GFN1-xTB (tight binding) gives w-boron nitride (ε<sub>biax</sub> = -1.6% in the (11-20) plane) a directional harmonic mean hole mass ⟨1/m<sub>h</sub>*⟩⁻¹ of 0.991 m0, an E(ε) − E(0) of 9.895 meV atom⁻¹ and a mean in-plane stress σ<sub>∥</sub> (positive = tensile) of -17.23 GPa.